Calculated properties

tetragonal La2SeSn [P4/mmm, No. 123] by r2SCAN+rVV10 => energy of formation -1.60 eV per atom
tetragonal B8Ba4Br2INaO18Y2 [P4_2nm, No. 102] by DFT (r2SCAN) => energy of formation -2.87 eV per atom
hexagonal HfP2Ta [P6_3/mmc, No. 194] by DFT (r2SCAN) => energy of formation -0.91 eV per atom
orthorhombic MgMnS2 [Pmn2_1, No. 31] by r2SCAN+rVV10 => energy of formation -1.33 eV per atom
trigonal HfN3Ti2 [P-3m1, No. 164] by DFT (r2SCAN) => energy of formation -1.90 eV per atom
monoclinic HfO6Te2 [P2_1, No. 4] by r2SCAN+rVV10 => energy of formation -2.02 eV per atom
defect chalcopyrite zinc aluminum telluride by hybrid DFT (HSE06) => energy of formation -0.61 eV per atom
CuGaSi2As4 [I-4] by hybrid DFT (HSE06) => energy of formation -0.21 eV per atom
V4S7 [P-3] by DFT (r2SCAN) => energy of formation -1.11 eV per atom
NaTl-type LiZn [Fd-3m] by DFT (r2SCAN) => energy of formation -0.21 eV per atom
Li5Ge3Sb [Amm2] by DFT (r2SCAN) => energy of formation -0.21 eV per atom
orthorhombic F5RbTi [Imma, No. 74] by DFT (r2SCAN) => energy of formation -3.57 eV per atom